Simulation summary

In3 Sc3 Se8 Sn1 (R-3m, #166) (at 4 gigapascals) was studied in DFT-HSE06, where its electronic DOS in a window of about ±0.4 eV centered on the Fermi energy equals 0.161 states/eV per atom. Cu3 Ni2 Ru1 (Pm, #6) (+2% biaxial strain parallel to (010)) was studied in DFT-HSE06, where its electronic DOS in a window of about ±0.2 eV centered on the Fermi energy equals 0.494 states/eV per atom. Ta7Cu6 (R-3m) was studied in DFT-r2SCAN, where its length of lattice vector a equals 4.961 angstrom, its lattice parameter c equals 27.35 angstrom, its D_calc equals 14.08 g/cc and its mean nearest-neighbour (NN) spacing equals 2.578 angstrom. Within DFT-PBEsol, Ca2Ti2O5 (Pmmm) (remark: doubtful: it relaxed to a cell whose proportions differ from the given one's by over 8%) is found to have a ΔHf of -3.00 eV per atom. Within WC, Au1 Sb1 Te2 (Cmmm, #65) is found to have a ΔHf of 0.04 eV per atom. O6 Pb2 W1 Zn1 (I4/m, #87) was studied in DFT-PBEsol, where its strong-absorption onset (α = 10 μm⁻¹) equals 2.876 eV, its spectral reflectance at 589 nm equals 26.24 %, its 589 nm refractive index equals 3.100, its extinction coefficient at 589 nm equals 0.000, its 193 nm refractive index equals 2.183 and its extinction coefficient at 193 nm equals 1.759. Hf2 Nb1 O8 Y1 (I-4m2, #119) was studied in AM05 (remark: doubtful: the result may have an error that comes from the set-up or the analysis), where its electron effective mass equals 0.92 m_0. Ag2 Ge1 Hg1 Se4 (Pmn2_1, #31) (ε_biax = +2% in the (001) plane, all other strains zero) was studied in PET-OMat-S (machine-learned potential), where its energy relative to the unstrained structure equals 6.270 meV atom⁻¹ and its avg. in-plane stress (+ = tension) equals 1.748 GPa. Within DFT-HSE06, CsCdAlP2 (C2/m) is found to have a cell volume per atom of 28.4 Å³ per atom. C1 Hf1 N2 Ti3 (P1, #1) (uniaxial [100] strain of -1.6%) was studied in MACE-MPA-0 (machine-learned potential), where its cell volume per atom equals 11.7 Å³ per atom. Sc6Co2Ru3 (Immm) was studied in SevenNet-l3i5 (machine-learned potential), where its Hill shear modulus equals 30.09 GPa, its Young's modulus (Voigt–Reuss–Hill average) equals 81.94 GPa, its VRH Poisson's ratio equals 0.362, its polycrystalline longitudinal elastic wave velocity vl equals 4.856 km/s, its vt (polycrystal) equals 2.261 km/s and its Debye characteristic temperature from elastic data equals 290.8 K. Al2 Cu1 Ir4 Mn1 (P4/mmm, #123) (in the MnIr4CuGa2 lattice) was studied in PBEsol+DMFT, where its calculated bandgap energy equals 0.00 eV.